Within DFT-HSE06, CaSrO₄ [C2/m, #12] (P = 12 GPa) (remark: doubtful: two programs disagree under PBEsol) is found to have a hole effective mass (harmonic mean over directions) of 2.006 mₑ. Within DFT-r2SCAN, Na₄K₂I₅Cl [C2/m, #12] (in the Na₄Ag₂I₅Cl lattice) is found to have a hole effective mass (harmonic mean over directions) of 0.821 mₑ. C₁₆H₆S₆ [C2/c, #15] (P = 6 GPa) was studied in EV93, where its hole effective mass (harmonic mean over directions) equals 0.968 mₑ. CaSe [Pm3̄m, #221] was studied in GLLB-SC, where its hole effective mass (harmonic mean over directions) equals 0.384 mₑ. NaAgMnTe2 [Cm] (at 1.5 GPa) was studied in DFT-r2SCAN, where its hole effective mass (harmonic mean over directions) equals 0.364 mₑ and its largest atomic spin magnetic moment equals 4.328 μ_B. A free-standing 2D crystal of InBr₃ was studied in DFT-r2SCAN (remark: doubtful), where its hole effective mass (harmonic mean over directions) equals 1.020 mₑ. Ag₃P₁₁ [Cm, #8] (P = 3 GPa) was studied in vdW-DF3-opt1, where its hole effective mass (harmonic mean over directions) equals 0.341 mₑ. Li₂AlGaSSe₃ [P1, #1] was studied in AM05, where its hole effective mass (harmonic mean over directions) equals 0.556 mₑ. wolframite InNbO₄ (-2% biaxial strain parallel to (001)) was studied in MGGAC (remark: doubtful), where its hole effective mass (harmonic mean over directions) equals 2.001 mₑ. Within DFT-PBEsol, MgHgZn₃Te₅ [Imm2, #44] is found to have a hole effective mass (harmonic mean over directions) of 0.191 mₑ. Within DFT-r2SCAN, Ag₂AlTlS₄ [I4̄, #82] (remark: doubtful) is found to have a hole effective mass (harmonic mean over directions) of 0.693 mₑ. Ca₄As₂HBr [R3̄m, #166] was studied in rMS-RPBEl, where its hole effective mass (harmonic mean over directions) equals 0.767 mₑ. Sr₂ZrO₂Se₂ [I4/mmm, #139] was studied in DFT (LDA), where its hole effective mass (harmonic mean over directions) equals 0.356 mₑ, its Hill-averaged shear modulus GH equals 54.65 GPa, its modulus of elasticity (Hill average) equals 135.7 GPa, its elastic stiffness constant C11 equals 217.5 GPa and its elastic stiffness constant C12 equals 84.54 GPa. Within LMBJ, KIrSe₂ [R3̄m, #166] (in the KIrS₂ lattice) is found to have a hole effective mass (harmonic mean over directions) of 0.808 mₑ. Within DFT-r2SCAN, KRb₃I₄ [Cmmm, #65] is found to have a hole effective mass (harmonic mean over directions) of 1.185 mₑ, a Hill-averaged shear modulus GH of 5.75 GPa, a modulus of elasticity (Hill average) of 14.75 GPa, a polycrystalline Poisson's ratio ν (Hill average) of 0.283 and an aggregate compressional wave velocity VP of 2.368 km/s. KCu2PSe4 [I222] was studied in DFT-r2SCAN, where its hole effective mass (harmonic mean over directions) equals 0.570 mₑ. LiSr₂AuO₄ [P4/mmm, #123] (-1% biaxial strain parallel to (001)) was studied in TASK, where its hole effective mass (harmonic mean over directions) equals 1.322 mₑ. Within DFT-r2SCAN, COTe [R3m, #160] is found to have a hole effective mass (harmonic mean over directions) of 1.863 mₑ. Within r2SCAN+D3(BJ), C₁₂H₆N₂O₂S [P2₁/c, #14] (P = 4 GPa) is found to have a hole effective mass (harmonic mean over directions) of 1.837 mₑ. Within DFT-PBEsol, LiZn₂AlSe₄ [I4̄, #82] (in the LiCd₂AlSe₄ lattice) is found to have a hole effective mass (harmonic mean over directions) of 0.414 mₑ, a Hill-averaged shear modulus GH of 21.81 GPa, a modulus of elasticity (Hill average) of 52.82 GPa, an elastic stiffness constant C11 of 50.60 GPa and an elastic stiffness constant C12 of 20.35 GPa. Within WC, Li₂Ta₂SeTe₃ [P3m1, #156] is found to have a hole effective mass (harmonic mean over directions) of 0.809 mₑ. Within DFT-PBEsol, La₂NiCdO₆ [R3̄, #148] (remark: doubtful) is found to have a hole effective mass (harmonic mean over directions) of 3.692 mₑ. Li2RaGeSe4 [I-42m] was studied in DFT-PBEsol, where its hole effective mass (harmonic mean over directions) equals 0.748 mₑ. LiLa₂FeO₆ [R3̄, #148] (-2% biaxial strain parallel to (112̄0)) was studied in r2SCAN+rVV10 (remark: not the ground state; doubtful), where its hole effective mass (harmonic mean over directions) equals 1.226 mₑ.